unsupported 7-cation-layer HfO2 (112) slab cleaved from the tetragonal P42/nmc phase, indexed with a = 3.6 Å, b = 3.6 Å, c = 5.2 Å, no adsorbates; PBEsol on r2SCAN+rVV10 geometries (remark: not checked against measurements); bulk energy of the parent phase with respect to monoclinic P21/c bulk: 134.8 meV per cation